crystal & symmetry & case & theory & remark & result & experimental value \\
\hline
TaNbVC2 & R3m, No. 160 & substitutional P impurity at the C site (next to 3 Ta and 3 V), on 1 of 14 sublattice sites & PET-OMat-S (machine-learned potential) & - & substitution energy 1.2 eV & - \\
Bi2Te3 & R3m & sheet, 1 layer & HSE06+D3 & - & computed smallest direct gap 1.734 eV & bulk Bi2Te3 (R-3m): smallest direct gap = 0.18 eV \\
K3RbCdP2 & R3m, No. 160 & - & DFT-PBEsol & doubtful & mean electronic relative permittivity 4.971; long-wavelength refractive index (mean over directions) 2.230 & - \\
Ba2LaNbO6 & C2/m & P substituting for O (5-fold site), 1 in 24 & r2SCAN+D3(BJ)-ATM & - & net spin moment of the cell 1 μB; largest spin moment on one atom 0.501 μB & - \\
NiPdCuSn & F-43m & - & WC & - & density of states within about 0.4 eV of the Fermi level 0.526 states/eV per atom & - \\
SrLaAgSTe2 & Cmcm, No. 63 & - & DFT-HSE06 & - & lattice constant a 4.463 Å; lattice constant b 14.60 Å; lattice constant c 10.93 Å; density 5.795 g/cm³; mean distance to the nearest neighbour 2.824 Å; shortest distance between two atoms 2.646 Å & - \\
K2IClF2 & I4mm & - & PET-MAD-S 1.6 (machine-learned potential) & - & volume 25 Å³ per atom & - \\
HfRhPdSn(1 1 0) surface & F-43m, No. 216 & 6.9 Å thick layer & r2SCAN+SOC & - & work function 4.2 eV & - \\
TaWS2Se2 & - & nanosheet & HSEsol & - & density of states within about 0.4 eV of the Fermi level 0.310 states/eV per atom & - \\
CaNiSi2 & P63/mmc & (11-20) surface, 9.6 Å film & DFT-PBEsol & - & surface energy 1.2 J/m² & - \\
In7As3Sb4 & C2/m & - & HISS & - & density of states within about 0.4 eV of the Fermi level 0.393 states/eV per atom & - \\
CaIn2O4 & Cmcm, No. 63 & - & DD-PBE0 & - & computed widest gap near the Fermi level 3.768 eV; computed gap between filled and empty levels 3.768 eV & CaIn2O4 (Pnma): band gap = 3.2 eV (powder, approximate, RuO2-loaded photocatalyst) \\
InBiS & C2/m & sheet, 1 layer & r2SCAN+D3(BJ) & - & hole mass (harmonic mean over directions) 0.168 m_e & - \\
TaFe4Au & F-43m & neutral Ta vacancy, 24-atom cell, from the pure elements & PET-OMat-S (machine-learned potential) & - & formation energy 3.6 eV & - \\
Co11Pb4Si & Pm-3m, No. 221 & - & DFT-PBEsol & - & density of states within about 0.4 eV of the Fermi level 1.224 states/eV per atom; spin polarisation near the Fermi level -61.25 %; largest spin moment on one atom 1.511 μB; magnetocrystalline anisotropy (positive for an easy axis) 0.000 meV/atom; magnetocrystalline anisotropy per volume (positive for an easy axis) 0.000 MJ/m³; orbital moment of the most magnetic element 0.086 μB & - \\
Ca3Ga5 & P2_1/m, No. 11 & - & r2SCAN+D3(BJ)-ATM & - & density of states within about 0.4 eV of the Fermi level 0.266 states/eV per atom & - \\
LiCuAlGaSe4 & I-4, No. 82 & - & DFT-r2SCAN & - & volume 22 Å³ per atom & - \\
NbFeSe2 & P2_1/c, No. 14 & - & HSEsol & - & largest spin moment on one atom 2.921 μB & - \\
spinel Si3N4 & - & substitutional Pd impurity at the Si site (6-fold site), 4.17% Pd doping & DFT-r2SCAN & - & computed widest gap near the Fermi level 3.063 eV; computed gap between filled and empty levels 3.063 eV & undoped Si3N4 (γ, spinel, Fd-3m): band gap = 5.05 eV (direct) \\
BaCa2Br6(11-20) surface & P-31m, No. 162 & 7.4 Å thick layer & DFT-PBEsol & - & ionization energy 6.8 eV & - \\
Nb5Al3(1 0 1) surface & I4/mcm, No. 140 & 6.8 Å thick layer & r2SCAN+D3(BJ)-ATM & - & surface energy 2.5 J/m² & - \\
Ag4Hg3Sn2Se9 & P1, No. 1 & substitutional Au impurity at the Hg site (site 1 of 3), on 1 of 6 sublattice sites & SOGGA & doubtful: it includes the strain energy of another functional's geometry & substitution energy 0.8 eV & - \\
Mo3ReS4Se4 & P3m1, No. 156 & substitutional I impurity at the Se site (site 3 of 4), on 1 of 12 sublattice sites & DFT (LDA) & doubtful: it includes the strain energy of another functional's geometry & substitution energy 1.3 eV & - \\
Cs2SnCl4Br2 & I4/mmm, No. 139 & - & DFT-r2SCAN & - & computed smallest direct gap 2.526 eV & - \\